crystal; space group; case; functional; remark; result
Cd2I3; P-3m1; -; r2SCAN+rVV10; -; volume 36 Å^3/atom
LiNbO3-type SnZnO3; -; -; the study of doping limits (r2SCAN, against HSE06's band edges); -; "p-type Fermi-level pinning energy above the valence-band maximum 1.83 eV; E_C − E_F at the n-type doping limit -0.82 eV"
GaRhSc2; Fm-3m; -; r2SCAN meta-GGA; -; total magnetic moment per atom 0.0 μB/atom
Lu8Ca3SrO16; Pmn2_1; -; r2SCAN meta-GGA; -; K_0 129 GPa
AlCu2O2; P-3m1; (01-11)-oriented surface; r2SCAN meta-GGA; -; WF 5.4 eV
Ga2PBr3; I-42d; -; r2SCAN meta-GGA; -; "G 13 GPa; E 33 GPa"
Nb8Ba7K8TeS32; P1; -; r2SCAN meta-GGA; -; "volumetric mass density 3.18 g/cm^3; decomposition energy (negative if stable) 23 meV/atom; cohesion energy 4.60 eV per atom"
Mg4ON2; Fd-3m; -; r2SCAN+rVV10; -; "G 79 GPa; E 193 GPa"
YInSe2; R-3m; -; HSE06 hybrid DFT; -; computed energy band gap 1.2 eV
Sn3Ti4FeO16; Cmmm; -; r2SCAN+U; -; volume 11 Å^3/atom
Ta4Ag3LiO12; Pm; -; r2SCAN meta-GGA; -; "G 73 GPa; E 189 GPa"
Rh6Pt3Se16; P3m1; -; r2SCAN+rVV10; -; "volumetric mass density 8.47 g/cm^3; decomposition energy (negative if stable) 52 meV/atom; cohesion energy 4.30 eV per atom; electronic density of states at the Fermi level N(E_F) 0.34 per eV per atom"
TcRe4C3; P-6m2; -; DFT (PBEsol); -; "G 272 GPa; E 672 GPa"
Cs6Tl2YTe4F23; C2/m; -; r2SCAN+rVV10; -; "volumetric mass density 4.97 g/cm^3; decomposition energy (negative if stable) 69 meV/atom; cohesion energy 3.91 eV per atom"
WTi7CuLu15O40; P1; -; r2SCANh; -; ΔH_f -3.5 eV per atom
ScBa2SbO3; P4/nmm; (101)-oriented surface; r2SCAN+rVV10; -; surface energy 0.7 J/m²
Zr10Hf2YC8O8; C2/m; -; r2SCAN meta-GGA; -; K_0 139 GPa
SrCu2O2; I41/amd; -; optB86b-vdW; -; volume 15 Å^3/atom
FeCo2Ge2As4; P21/c; (100) surface, no spin; r2SCAN meta-GGA; -; WF 5.2 eV
Li8P2Se; Immm; -; HSE06 hybrid DFT; -; "computed smallest direct gap 2.19 eV; computed band gap including spin-orbit coupling 2.19 eV; volumetric mass density 2.08 g/cm^3; decomposition energy (negative if stable) 35 meV/atom"
Mo3KN4; P-3m1; -; r2SCAN meta-GGA; -; ΔH_f -0.5 eV per atom
GaY3SrS3; Pm-3m; (100)-oriented surface; r2SCAN meta-GGA; on the Y2GaS side of (100), N next to Y, H to Ga and Y; "r2SCAN activation energy for NH3 dissociation from the gas phase 0.18 eV; activation barrier E_a for NH3(ads) dissociation calculated with the r2SCAN functional 1.11 eV; energy of the NH3 dissociation transition state with the r2SCAN functional 0.18 eV; DFT-r2SCAN energy of side-by-side NH3 dissociation products -0.57 eV"
Sr3MoO6; R-3; interstitial H; derived from the study of a defect (r2SCAN, against HSE06's band edges), and from the study of self-trapping (r2SCAN, with the carrier's self-interaction removed); -; energy change on substituting a proton for a hole -1.48 eV
InMgSbTe; Pca2_1; -; r2SCAN+rVV10; -; ΔH_f -0.6 eV per atom